Simulation summary

We ran transition-state theory on HSE06-D3(BJ)//r²SCAN+rVV10 on trimethoxy(propyl)silane adsorbed on Cu<sub>2</sub>O(100) surface bearing 5.6 bridging OH groups per nm², representing the native oxide of copper (1.43 nm² surface unit cell, gas-phase pressure of 10 Pa) (remark: not checked against measurements) and found that its base-10 logarithm of the equilibrium fractional coverage of the intact adsorbate at 250 °C, without reactions is -4.6. We ran harmonic transition-state theory on r²SCAN+rVV10//rev-vdW-DF2 on the reaction CH3C(CH)O* → CH3C(C)O* + H* on Si-terminated MnP-type RhSi(011) (axes b < a < c) (remark: the same calculation in rev-vdW-DF2 missed its lab check on barriers) and found that its log10(k<sub>f</sub>/s⁻¹) at 200 °C is -0.8, its log10(k<sub>f</sub>/s⁻¹) at 300 °C is 1.7, its log10(k<sub>f</sub>/s⁻¹) at 400 °C is 3.4 and its log₁₀(k_−1/s⁻¹), reverse step, per site with θ = 1 for each reacting adsorbate, T = 300 °C is 7.8.